| formula | system | functional | remark | potential energy change ΔE_pot from the resting slab and far-off projectile [eV] |
|---|---|---|---|---|
| initially clean buckled-dimer Si(100)-p(2×2) with 10.2 Cl atoms added per nm² | one impact of a neutral 25 eV Ar atom, incident along the normal, on a line that passes 1.95 Å from Cl 1.1 Å below the top and 1.75 Å from Si 4.3 Å below the top, slab at 0 K, at the moment of the greatest force on the projectile | r2SCAN+rVV10 on r2SCAN geometries | not checked against measurements; one trajectory, not a mean | 13.62 |
| bare W(100) | one impact of a neutral 15 eV He atom, incident along the normal, on a line that passes 1.86 Å from W at the top and 1.99 Å from W at the top, slab at 0 K, at the moment of the greatest force on the projectile | r2SCAN+rVV10 on r2SCAN geometries | not checked against measurements; one trajectory, not a mean | 14.02 |